We ran RPBE//r2SCAN+rVV10 on the etch step (*O)2SiF2 + CH3F(g) → (*O)SiF3 + *OCH3 (CH3F breaking the Si-O back bond) on α-quartz SiO2(0001) surface with 9.7 F atoms/nm² (in-plane cell area of 1.44 nm²) (remark: r2SCAN+rVV10 missed its lab check on barriers) and found that its barrier height ΔE‡ above the adsorbed pre-reaction complex is 3.20 eV, its ΔETS vs. isolated reactants is 3.34 eV, its reverse activation barrier is 2.13 eV and its overall energy barrier (largest rise from any state to a later one) is 3.34 eV.